First-principles data

crystal & space group & functional & result \\
\hline
Sr2CaGa2 & R-3m & r2SCAN & EFG Vzz (Sr) 0.05 ×10²¹ V/m²; asymmetry parameter η of the Sr EFG tensor 0.00; Sr quadrupolar coupling magnitude 0.338 MHz; maximum strontium nuclear quadrupole resonance (NQR) frequency 0.056 MHz; EFG Vzz (Ca) 0.08 ×10²¹ V/m²; asymmetry parameter η of the Ca EFG tensor 0.00 \\
LiRbSiF6 & No. 149 & r2SCAN & EFG Vzz (Rb) -7.53 ×10²¹ V/m²; asymmetry parameter η of the Rb EFG tensor 0.00; Rb quadrupolar coupling magnitude 24.3 MHz; maximum rubidium nuclear quadrupole resonance (NQR) frequency 12.2 MHz; EFG Vzz (Li) 0.045 ×10²¹ V/m²; asymmetry parameter η of the Li EFG tensor 0.00 \\
InNaRbCl3 & No. 11 & r2SCAN+rVV10 & EFG Vzz (Rb) 1.00 ×10²¹ V/m²; asymmetry parameter η of the Rb EFG tensor 0.22; Rb quadrupolar coupling magnitude 3.22 MHz; maximum rubidium nuclear quadrupole resonance (NQR) frequency 1.62 MHz; EFG Vzz (Na) 0.76 ×10²¹ V/m²; asymmetry parameter η of the Na EFG tensor 0.64 \\
Rb4PbGe3Br12 & Im-3m & r2SCAN+rVV10 & EFG Vzz (Rb) 0.57 ×10²¹ V/m²; asymmetry parameter η of the Rb EFG tensor 0.00; Rb quadrupolar coupling magnitude 1.84 MHz; maximum rubidium nuclear quadrupole resonance (NQR) frequency 0.919 MHz; EFG Vzz (Pb) 0.00 ×10²¹ V/m²; EFG Vzz (Ge) -1.97 ×10²¹ V/m² \\
AlZr4PN2 & No. 187 & r2SCAN & EFG Vzz (N) -0.12 ×10²¹ V/m²; asymmetry parameter η of the N EFG tensor 0.00; N quadrupolar coupling magnitude 0.060 MHz; maximum nitrogen nuclear quadrupole resonance (NQR) frequency 0.045 MHz \\
Fe2O3 & Ia-3 & r2SCAN+U & EFG Vzz (O) -2.90 ×10²¹ V/m²; asymmetry parameter η of the O EFG tensor 0.36; O quadrupolar coupling magnitude 1.80 MHz; maximum oxygen nuclear quadrupole resonance (NQR) frequency 0.527 MHz \\
GaZr3CN & No. 164 & r2SCAN & EFG Vzz (N) -0.51 ×10²¹ V/m²; asymmetry parameter η of the N EFG tensor 0.00; N quadrupolar coupling magnitude 0.254 MHz; maximum nitrogen nuclear quadrupole resonance (NQR) frequency 0.191 MHz \\
AlAu3Ba3 & No. 12 & r2SCAN & EFG Vzz (Al) 1.29 ×10²¹ V/m²; asymmetry parameter η of the Al EFG tensor 0.26; Al quadrupolar coupling magnitude 4.58 MHz; maximum aluminum nuclear quadrupole resonance (NQR) frequency 1.35 MHz \\
Ag2PtMg6 & No. 164 & r2SCAN & EFG Vzz (Ag) -1.03 ×10²¹ V/m²; asymmetry parameter η of the Ag EFG tensor 0.00 \\
Ag2BaP2 & No. 139 & r2SCAN & EFG Vzz (Ba) 1.25 ×10²¹ V/m²; asymmetry parameter η of the Ba EFG tensor 0.00; Ba quadrupolar coupling magnitude 7.12 MHz; maximum barium nuclear quadrupole resonance (NQR) frequency 3.56 MHz; EFG Vzz (Ag) -0.42 ×10²¹ V/m²; asymmetry parameter η of the Ag EFG tensor 0.00 \\
GdLa5N6 & No. 1 & r2SCAN & EFG Vzz (Gd) 5.41 ×10²¹ V/m²; asymmetry parameter η of the Gd EFG tensor 0.63; Gd quadrupolar coupling magnitude 166 MHz; maximum gadolinium nuclear quadrupole resonance (NQR) frequency 88.3 MHz \\
Pd3CuO6 & No. 1 & r2SCAN+U & EFG Vzz (Cu) -12.1 ×10²¹ V/m²; asymmetry parameter η of the Cu EFG tensor 0.29; Cu quadrupolar coupling magnitude 64.2 MHz; maximum copper nuclear quadrupole resonance (NQR) frequency 32.6 MHz \\
In3Ga8Sn & R3m & r2SCAN & EFG Vzz (Sn) 1.15 ×10²¹ V/m²; asymmetry parameter η of the Sn EFG tensor 0.00 \\
RbCs2Sb2Br9 & No. 164 & r2SCAN+rVV10 & EFG Vzz (Cs) 0.38 ×10²¹ V/m²; asymmetry parameter η of the Cs EFG tensor 0.00; Cs quadrupolar coupling magnitude 0.032 MHz; maximum cesium nuclear quadrupole resonance (NQR) frequency 0.007 MHz; EFG Vzz (Rb) 0.154 ×10²¹ V/m²; asymmetry parameter η of the Rb EFG tensor 0.00 \\
NH4AgMoSe4 & No. 1 & r2SCAN+rVV10 & EFG Vzz (N) 0.44 ×10²¹ V/m²; asymmetry parameter η of the N EFG tensor 0.97; N quadrupolar coupling magnitude 0.219 MHz; maximum nitrogen nuclear quadrupole resonance (NQR) frequency 0.217 MHz \\
Rh2Zn2Ga & P4/mbm & r2SCAN & EFG Vzz (Ga) 17.9 ×10²¹ V/m²; asymmetry parameter η of the Ga EFG tensor 0.00; Ga quadrupolar coupling magnitude 74.0 MHz; maximum gallium nuclear quadrupole resonance (NQR) frequency 37.0 MHz \\